{"formula": "(121)-oriented NiPtS2 surface", "sg": "P4_2/m, #84", "case": "spin polarization neglected", "xc": "r²SCAN", "surface energy σ [J/m2]": 0.99}
{"formula": "Fe7TaO12", "sg": "C2/m, #12", "xc": "r²SCAN", "remark": "the magnetic order is undecided", "magnetic moment [μ_B/atom]": 0.15}
{"formula": "Al6MoO12", "sg": "R-3", "case": "(11-23) surface", "xc": "r²SCAN", "surface energy σ [J/m2]": 1.77}
{"formula": "OsAlP", "sg": "Aea2, #41", "xc": "HSE06 with spin-orbit coupling", "HSE06+SOC band gap [eV]": 1.14, "VBM spin splitting (HSE06) [meV]": 205, "linear-in-k spin-splitting parameter of the valence band edge from HSE06 [eV Å]": 1.40, "Rashba-like share of the spin pattern at the top of the valence band (HSE06 hybrid functional) [%]": 50, "HSE06 VB-edge uniaxial spin fraction [%]": 100, "overall single-axis fraction of the VBM spin texture (HSE06) [%]": 100}
{"formula": "WC-type MoP", "xc": "r²SCAN+D4", "modulus of rigidity [GPa]": 150, "Young's modulus E [GPa]": 371}
{"formula": "CuAsTe2", "sg": "Cc, #9", "xc": "r²SCAN+rVV10", "magnetic moment [μ_B/atom]": 0.00}
{"formula": "AgMg2AlTe4", "sg": "I-4, #82", "xc": "HSE06", "calculated VBM–CBM gap [eV]": 2.51}
{"formula": "LiAuSb", "sg": "P6_3/mmc, #194", "xc": "GGA-PBEsol", "calculated VBM–CBM gap [eV]": 0.00}
{"formula": "K2CuVSe2S2", "sg": "Fdd2, #43", "xc": "r²SCAN", "modulus of rigidity [GPa]": 11, "Young's modulus E [GPa]": 29}
{"formula": "Rb3CuO3", "sg": "P2_1/c, #14", "xc": "r²SCAN+U", "calculated Eg^dir [eV]": 1.38, "calculated band-gap energy (incl. SOC) [eV]": 1.38}
{"formula": "RbB2AsO6", "sg": "R-3, #148", "xc": "Boltzmann equation in r²SCAN", "r2SCAN BTE coherent share of κ_lat at 300 K [%]": 1.85, "ratio of maximum to minimum directional lattice thermal conductivity at 300 K from the Boltzmann transport equation with the r2SCAN functional": 4.97, "minimum principal component of κph(300 K) from the BTE at the r²SCAN level [W m-1 K-1]": 2.40, "average frequency-normalised phonon linewidth at 300 K (Boltzmann transport, r2SCAN) [%]": 0.97, "κl,avg at T = 300 K (r²SCAN) [W m-1 K-1]": 8.77}
{"formula": "KNbWO6", "sg": "Ima2, #46", "xc": "r²SCAN+U", "formation enthalpy [eV/atom]": -2.60}
{"formula": "BeAl3As3S", "sg": "Pmn2_1, #31", "xc": "HSEsol", "calculated Eg^dir [eV]": 2.46, "calculated band-gap energy (incl. SOC) [eV]": 2.38, "ρ [g/cm^3]": 3.56, "decomposition energy ΔEd (compound minus competing phases) [meV per atom]": 84}
{"formula": "monoclinic LaVO4", "case": "temperature: 300", "xc": "Boltzmann equation in PET-MAD, on a structure that the potential relaxed and DFT didn't", "directionally averaged lattice contribution to the thermal conductivity at 300 K (MLFF + BTE) [W m-1 K-1]": 2.04, "κph at 300 K along the most thermally conductive direction, from the BTE using a machine learning potential (MLP) [W m-1 K-1]": 2.35, "lowest directional lattice thermal conductivity at 300 K from the Boltzmann transport equation with a machine-learning interatomic potential [W m-1 K-1]": 1.83, "max-to-min anisotropy ratio of the phonon thermal conductivity at 300 K from BTE calculations with a machine-learned force field": 1.28, "κL,avg (300 K, isotopically pure, BTE, MLIP) [W m-1 K-1]": 2.05, "mean relative phonon linewidth at 300 K (BTE, machine-learning potential) [%]": 3.24}
{"formula": "Ba3Rh3Al2", "sg": "P-62m", "xc": "vdW-DF3-opt2", "formation enthalpy [eV/atom]": -0.30}
{"formula": "FeRu2Al4Si", "sg": "P4/mmm, #123", "xc": "r²SCAN", "K0 [GPa]": 183}
{"formula": "Pt2GeP2S", "sg": "Pc, #7", "case": "temperature: 300", "xc": "Boltzmann equation in the hybrid HSE06", "average lattice thermal conductivity at 300 K (HSE06) [W m-1 K-1]": 44.3, "HSE06-BTE phonon thermal conductivity at 300 K, minimised over all directions [W m-1 K-1]": 43.06, "ratio of maximum to minimum directional lattice thermal conductivity at 300 K from the Boltzmann transport equation with HSE06": 1.08, "HSE06-BTE average phonon linewidth normalized by frequency at 300 K [%]": 0.17, "off-diagonal share of the lattice thermal conductivity at 300 K in an HSE06 BTE calculation [%]": 0.12}
{"formula": "BiIn4Te3", "sg": "Pm-3m", "case": "(100) surface", "xc": "r²SCAN+rVV10", "surface energy σ [J/m2]": 0.39}
{"formula": "YGeAsO6", "sg": "P312, #149", "xc": "r²SCAN", "clamped-ion permittivity ε∞ computed with the r2SCAN functional": 3.65}
{"formula": "tetragonal PbTiO3", "sg": "P4mm, #99", "xc": "r²SCAN+U", "calculated VBM–CBM gap [eV]": 2.35}
{"formula": "Nd2Ge2O7", "sg": "Fd-3m, #227", "xc": "HSE06", "remark": "4f levels left out", "calculated Eg^dir [eV]": 4.53, "calculated band-gap energy (incl. SOC) [eV]": 4.32}
{"formula": "delafossite CuAlO2", "sg": "R-3m, #166", "case": "temperature: 300, mass of: Cu, mass: 27.0", "xc": "Boltzmann equation in r²SCAN, with Cu's mass set to 27", "off-diagonal share of the phonon thermal conductivity at 300 K from r2SCAN Boltzmann transport with one atomic species assigned a different mass [%]": 0.31, "four-phonon contribution to the total scattering rate of heat-carrying phonons at 300 K with one element's mass modified (BTE, r2SCAN) [%]": 8.5, "phonon mean free path at 50% cumulative lattice thermal conductivity at 300 K (BTE, r2SCAN, one element's mass changed) [nm]": 60.6, "κL along a at 300 K (BTE, r2SCAN, one element's mass modified) [W m-1 K-1]": 58.83, "phonon thermal conductivity along the b axis at T = 300 K from r²SCAN Boltzmann transport calculations with the mass of one atomic species modified [W m-1 K-1]": 58.83, "κL along c at 300 K (r2SCAN BTE, mass of one atomic species changed) [W m-1 K-1]": 82.93}
{"formula": "KBaBiNbO6", "sg": "F-43m, #216", "xc": "r²SCAN", "K0 [GPa]": 140}
{"formula": "TiNbO3N", "sg": "C2/m, #12", "xc": "r²SCAN+U", "cell volume per atom [Å3/atom]": 12.3}